First-principles data

Sc5AlN6 (space group R32)
functional: hybrid DFT (HSE06)
calculated lowest direct band-gap energy E_dir: 2.895 eV

ZnSe
functional: SCAN
calculated lowest direct band-gap energy E_dir: 1.813 eV
measured: band gap = 2.58 eV (298 K)

NaZn4As3 (space group P4/mmm)
functional: SCAN
calculated lowest direct band-gap energy E_dir: 0.317 eV

orthorhombic Nb2O5 (space group Pmmn)
functional: DFT (LDA)
calculated lowest direct band-gap energy E_dir: 2.829 eV
measured: Nb2O5 (orthorhombic, Pbam): band gap = 3.5 eV

BaPSe3 (space group P21/c), +1.6% uniaxial strain along [001]
functional: GLLB-SC
calculated lowest direct band-gap energy E_dir: 3.780 eV

Sr2HfSnO6 (space group P4/mmm), at 8 GPa
functional: HSE06@PBE
calculated lowest direct band-gap energy E_dir: 5.050 eV

Sr3Si2P4 (space group C2/c), on the lattice of Sr3Si2As4
functional: PBE0@PBE
calculated lowest direct band-gap energy E_dir: 2.698 eV

SnZnPCl, 2D form
functional: DFT (PBE)
calculated lowest direct band-gap energy E_dir: 0.542 eV